H interstitial near the o-Hf0.5Zr0.5O2(100)/a-Al2O3 interface, 1.4 Å into the orthorhombic Hf0.5Zr0.5O2 from interface 1, bonded to 1 O + 1 Zr at charge +1, bonded to 2 Hf + 1 Zr at charge -2; HSE06 (remark: one site in one model; this method missed its lab check); trap energy above the o-Hf0.5Zr0.5O2 valence band maximum, +1/-1 transition: 4.04 eV; EC − ε(+1/-1) for orthorhombic Hf0.5Zr0.5O2: 1.52 eV; (+1/-1) charge transition level above the a-Al2O3 VBM: 3.74 eV; CTL (+1/-1) depth below the a-Al2O3 CBM: 1.70 eV
amorphous In-Ga oxide (In:Ga = 3:1), O atom (bonded to 2 In and 1 Ga at 1.91 to 2.10 Å), defect-free, quenched sample 5; LAK on r²SCAN geometries (remark: such values missed their lab check; a learned potential made the glass); ¹⁷O quadrupole coupling constant (C_Q): 4.24 MHz
Ga3AlP4 in P-43m, #215, Si_i, ordered phase of the alloy, optimal growth conditions for incorporation, Si chemical potential 0 eV relative to its elemental reference; r²SCAN with HSE06 band edges (remark: a lower state may be missing; the guest may have taken a host atom's site; an unsure finite-size correction; not checked against measurements); charge-state +4 formation energy (EF at the VB maximum): 1.37 eV
reaction IrCp(CO)2* → Ir(CO)2* + (Cp)* on Ir(111) precovered with 5.6 NH per nm², periodic surface cell of 1.61 square nanometres; r²SCAN+rVV10//rev-vdW-DF2 (remark: the same calculation in rev-vdW-DF2 missed its lab check on clean surfaces' barriers; the layer has a lower arrangement that the search missed; the barrier may be too high, as the path starts above the reactants' lowest state; counts from the reactant's rearranged layer; the top may be too high, as its layer is in a higher form than the reactant's; the search may have missed a lower arrangement of the layer; no saddle was found on the path; it binds differently on the clean surface); highest energy along the proposed pathway minus the clean-surface value, both relative to the gas phase: 3.68 eV
extra Ag atom in organosilicate glass (SiCOH) with CH2 as a quarter of its bridges, charge: +1, configurational average over supercells; r²SCAN (remark: the glass is a bond-switching model); Ag Bader charge, initial configuration of migration: 0.74 e; total magnetic moment in the initial state of migration: 0.0 μB; minimum Ag–neighbour separation at the beginning of the migration path: 2.36 Å; host strain energy at the start of the migration path: 0.33 eV
hafnium zirconate in Pc, #7, V_O-Y_Zr pair, polar orthorhombic phase, Hf and Zr in alternate (001) planes, charge +2, spin 1/2, on the O site with 1 Hf and 2 Zr at a mean 2.11 Å, about C1 symmetry, nucleus: Hf with 7 O at 2.05 to 2.22 Å, 2.14 Å from the atom with the most spin; DD-PBE0 on HSE06 geometries; net unpaired spin inside the atomic Voronoi polyhedron: -0.019 electrons
non-crystalline In-Ga oxide of metal composition In:Ga = 2:1, O atom (bonded to 3 In and 1 Ga; 2.74 Å from the defect) at an O vacancy with one H 4.1 Å away (charge -1; as H on metal; the missing O was bonded to 1 In and 2 Ga; the metals nearest to the vacant site are In at 1.6 Å, In at 1.6 Å, In at 2.9 Å, In at 3.2 Å and Ga at 3.5 Å); LAK on r²SCAN geometries (remark: such values missed their lab check; a learned potential made the glass; metals trap two of the electrons, and in HSE06 such forms are almost never as stable as charge +1); ¹⁷O quadrupole coupling constant (C_Q): 1.56 MHz
CHCCCH adsorbed on the Al/Ru-terminated RuAl(110) surface; RPBE//rev-vdW-DF2 (remark: the same calculation in rev-vdW-DF2 missed its lab check on binding energies); harmonic free energy of adsorption at 10 Pa and 200 °C: -1.61 eV; harmonic free energy of adsorption at 10 Pa and 300 °C: -1.32 eV; harmonic free energy of adsorption at 10 Pa and 400 °C: -1.03 eV
Si(SiH3)3-H + HO2⁻ reaction (aqueous Si-H oxidation, cluster model of Si), no additional explicit water molecules, 1 M etchant, stepwise oxidation; DLPNO-CCSD(T)/CBS//B3LYP-D4 plus ωB97M-V/SMD solvation (remark: this method missed its lab check; no saddle was found, so a constrained structure stands in for it; in ωB97M-V/SMD it lies below a neighboring minimum, so is no barrier from that side; with so few waters the separated reactants lie too high, so the etchant seems too reactive); free energy of the Si–O bond-forming transition state TS1 relative to the isolated reactants at 25 °C: 27.5 kJ/mol
wolfram in Pm-3n, #223, Ta_W, energetically preferred site among the inequivalent ones; optB86b-vdW on r²SCAN geometries (remark: not checked against measurements); E_sol(Ta) vs. bulk Ta: -0.25 eV
α-AlF3(01-12) plus one AlF3 unit, reaction Al(tfac)* + 2 F* → AlF2(tfac)(g) (tfac = trifluoroacetylacetonate) at the added Al atom (originally bonded to 5 F), in-plane supercell area: 1.92 nm2; rev-vdW-DF2//r²SCAN+rVV10 (remark: not checked against measurements; a state may be metastable); desorption energy of the volatile etch product: 2.41 eV
polar orthorhombic (Pca21) ZrO2 with Sc on 6.25% of the cation sites and W on 3.12% of the cation sites, stress-free, one quasi-random Zr29Sc2WO64 cell, uniform polarization reversal with oxygen crossing the cation planes, through Pbcm; r²SCAN+rVV10 (remark: not checked against measurements); ΔEsw (switching barrier): 130.0 meV per formula unit; energy offset of the reversed-polarization state from the starting state, without dopant migration: 1.4 meV per formula unit; spontaneous polarisation along c, taken as half the switched charge: 67.4 μC/cm²
non-crystalline In2O3, In atom (bonded to 5 O at 2.08 to 2.20 Å), defect-free quenched configuration #6; LAK on r²SCAN geometries (remark: such values missed their lab check, which had only other elements; a learned potential made the glass); QCC C_Q for In-115: 258 MHz
GaN (wurtzite), Be content 25% and Sn content 25% of cation sites, zero external stress, single Ga24Be12Sn12N48 SQS cell, concerted ferroelectric switching via layered hexagonal geometry; r²SCAN+rVV10 (remark: not checked against measurements); ΔEsw (switching barrier): 354.1 meV per formula unit; energy offset of the reversed-polarization state from the starting state, without dopant migration: 12.4 meV per formula unit; spontaneous polarisation along c, taken as half the switched charge: 132.5 μC/cm²
antipolar Pbca HfO2 co-doped with 3.12% La and 3.12% Y on the cation sublattice and charge-compensated by 1.56% vacancies on the O sublattice, σ = 0, single SQS configuration, Hf30LaYO63; LDA (remark: not checked against measurements); relative energy with respect to the ferroelectric Pca2_1 phase: -16.4 meV per formula unit
baddeleyite-type hafnium(IV) oxide, Zr_Hf-Lu_Hf pair, charge 0, spin 1/2, about C1 symmetry, nucleus: Hf with 7 O at 2.04 to 2.21 Å, 2.21 Å from the atom with the most spin; HSE06; net unpaired spin inside the atomic Voronoi polyhedron: -0.012 electrons; PAW-sphere p spin population of the atom: -0.001 electrons; Nd↑ − Nd↓ in the atom's PAW sphere: -0.012 electrons
uncoated NiAl(110) substrate, ordered monolayer of the thiol C6H5F9S (R-SH → RS* + ½ H2, R = 1H,1H,2H,2H-perfluorohexyl), surface density 3.46 molecules per nm², 2 in each cell; rev-vdW-DF2 (remark: this kind of calculation missed its lab check; such tilts were far too large); average chain tilt angle with respect to the surface normal: 40.5 degrees
cubic SrTiO3 (Pm-3m) with a 6.25% Sn fraction on the Ti sublattice (1.0×10²¹ cm⁻³), periodic array of neutral dopants, at the undoped r2SCAN lattice, site symmetry m-3m; r²SCAN (remark: not checked against measurements; forms that distort the whole host were lower); mean radius R1 of the first coordination shell of Sn: 2.012 Å; off-site displacement of the tin atom: 0.00 Å; avg. NN bond length of the replaced host atom (undoped): 1.953 Å
non-crystalline In-Ga oxide of metal composition In:Ga = 1:1, O atom (bonded to 3 In and 1 Ga; 3.48 Å from the defect) at interstitial H (charge -1; as a hydroxyl; nearest metals In at 2.5 Å, In at 2.5 Å, In at 2.6 Å, In at 2.8 Å and Ga at 3.0 Å); r²SCAN (remark: not checked against measurements; a learned potential made the glass; metals trap two of the electrons, and in HSE06 such forms are almost never as stable as charge +1; includes a lasting rearrangement of the glass; without the cell's charged background, about 0.2 eV higher per unit of positive charge; with the core hole its sign may differ); O 1s binding energy shift without final-state effects, relative to the O average in the defect-free film: -0.02 eV; initial-state contribution to the O 1s binding energy shift, referenced to the same atom with no defect present: 0.10 eV
α-cristobalite SiO2(101) surface with 4.9 single silanol groups per nm², band of the O-H stretch of weakly hydrogen-bonded OH bonded to Si (the lower in wavenumber of 2 such; one mode per cell) at the reacting site before the step O-HfCl3* + glycol → O-HfCl2(OCH2CH2OH)* + HCl (earlier: HfCl4 binds at O-H and loses Cl as HCl), slab model with a cell area of 1.6 nm²; r²SCAN+rVV10 (remark: such values missed their lab check in r2SCAN+rVV10); harmonic vibrational wavenumber ν̃: 3706 cm^-1; harmonic band position after H → D exchange: 2699 cm^-1
aqueous cleavage of the Si-O bond of SiH(CH3)2-OSiH3 (a cluster model of a silylated oxide or low-k film) by F⁻, 3 additional explicit H₂O, etchant at 1 mol L⁻¹, associative reaction path; ωB97M-V/SMD//B3LYP-D4 (remark: this method missed its lab check; the change with temperature is unreliable); ΔG‡ at 80 °C (maximum rise in G from the reactants or any prior minimum): 81.2 kJ/mol; log₁₀(k_TST/s⁻¹) per bond (80 °C, [etchant] = 1 M): 0.9
the reaction SiBrCl2* → SiCl2* + Br* on Si-terminated ZrSi2(021) (axes c < a < b); harmonic transition-state theory on rev-vdW-DF2 (remark: this method missed its lab check on barriers); lg(k_fwd/s⁻¹) at 200 °C: 9.8; lg(k_fwd/s⁻¹) at 300 °C: 10.3; lg(k_fwd/s⁻¹) at 400 °C: 10.6; log10 of the reverse rate constant in s⁻¹ at 300 °C, per site at unit coverages: 3.4
beryllium and hafnium co-doped zinc blende GaN, 8.33 at.% Be and 8.33 at.% Hf on the cation sublattice, σ = 0, single SQS configuration, Ga40Be4Hf4N48; PBEsol (remark: not checked against measurements); energy relative to the wurtzite phase: 5.3 meV per formula unit
non-crystalline In-Zn oxide of metal composition In:Zn = 1:1, O atom (bonded to 2 In and 2 Zn; 3.80 Å from the defect) at interstitial H (charge -1; as H on metal; nearest metals In at 1.9 Å, Zn at 2.0 Å, In at 2.2 Å, In at 3.0 Å and In at 3.4 Å); r²SCAN (remark: not checked against measurements; a learned potential made the glass; usually not the lowest form at this charge; includes a lasting rearrangement of the glass; without the cell's charged background, about 0.2 eV higher per unit of positive charge; with the core hole its sign may differ); O 1s binding energy shift without final-state effects, relative to the O average in the defect-free film: 0.24 eV; initial-state contribution to the O 1s binding energy shift, referenced to the same atom with no defect present: -0.19 eV
restructured bare β-Si3N4(0001) surface, one impact of a neutral 35 eV Ar atom, normal incidence, aimed 0.1 Å from the highest Si atom, along a line passing 0.10 Å from Si 0.6 Å below the top and 1.66 Å from N at the top, slab at 0 K; r²SCAN (remark: not checked against measurements; one trajectory, not a mean); ΔE from the pre-impact slab and free projectile to the relaxed slab and everything that left it, at rest: 0.68 eV
c-boron nitride, C_B, total magnetic moment 1 μB for q = 0 and 0 μB for q = -1; HSE06 + one-dimensional multiphonon theory (remark: one charge is never the lowest (negative U); near or past the s-wave limit, so it only shows fast capture; such values missed their lab check badly, and real capture can be far faster); electron capture cross section by direct multiphonon emission at room temperature for the defect in charge state 0: 4.3e-14 cm²; electron capture cross section by direct multiphonon emission at 150 K for the defect in charge state 0: 6e-14 cm²; electron capture cross section by direct multiphonon emission at 450 K for the defect in charge state 0: 3.7e-14 cm²; direct multiphonon rate coefficient for electron capture at room temperature into the defect with initial charge q = 0: 7.9e-07 cm³/s; Ea of the electron capture cross section around 300 K, defect initially in charge state 0: -0.01 eV
ferroelectric orthorhombic zirconium(IV) oxide, Cl_i; r²SCAN (remark: the spin is unsure; a lower state may be missing); number of unpaired electrons per defect of charge -4: 1; m_loc(Cl), q = -4, PAW-sphere projection: 0.00 μB
elemental silicon in Fd-3m, #227, Si-site Ru impurity at the 90-degree Shockley partial dislocation, Burgers vector 1/6⟨112⟩, line along ⟨110⟩, glide plane (111), core structure: glide set, with the double-period reconstruction, one defect per 15.4 Å of line; r²SCAN (remark: this method missed its lab check); binding energy to the dislocation (positive = attractive) for a mid-gap Fermi level, charge state -1 at the core and 0 in the bulk: 0.25 eV; defect–dislocation interaction energy at defect charge q = 0, with attraction counted as positive: 0.21 eV
vanadium(III) nitride in P-6m2, #187, migration of the Si interstitial; optB86b-vdW on r²SCAN geometries (remark: not checked against measurements); 3D migration barrier: 2.41 eV; highest saddle-point energy along the Si diffusion path relative to bulk Si: 10.42 eV
1T-hafnium(IV) sulfide, Ag_i; HSE06; Ag–S nearest-neighbour bond length for charge +1: 2.63 Å
monoclinic Hf0.5Zr0.5O2, space group P21/c, doped with strontium (3.12% of cation sites) and containing 1.56% compensating oxygen vacancies, in-plane lattice fixed to the polar phase's (001) plane at +1% biaxial strain, most stable orientation of this phase, one Zr16Hf15SrO63 special quasirandom structure; r²SCAN+rVV10 (remark: not checked against measurements); energy above the polar Pca2_1 film: -24.8 meV per formula unit
cubic yttrium sesquioxide in Ia-3, #206, migration of the Ru interstitial, path: the lowest for long-range travel, charge +2; r²SCAN (remark: a change of spin could lower the barrier; the supercell may bias an open shell's anisotropy; a doubtful electronic state; not checked against measurements); minimum ∂Em/∂ε_biax over orientations, (001) plane, tensile strain positive: -190 meV/%; dE_m/dε for in-plane biaxial strain, (001) plane (ε > 0 in tension, max. over orientations): 110 meV/%; (∂Em/∂ε)_min over orientations, uniaxial stress along [110], tension positive: -164 meV/%; maximum strain derivative of the migration barrier over orientations, uniaxial stress along [110] (tensile strain positive): 96 meV/%